First-principles data

According to ωB97M-V/SMD//B3LYP-D4, the second transition state in the aqueous cleavage of the Al-N bond of Al(OH)2(H2O)-NHAl(OH)2(H2O) (a cluster model of AlN) by HF2⁻ with NH4⁺ (3 further explicit waters, etchant at 1 mol/L, its parts already together, a path on which the metal first binds the new group; at this point: Al-F forms) has a Wiberg bond order (WBO) of the forming aluminum–fluorine bond of 0.13.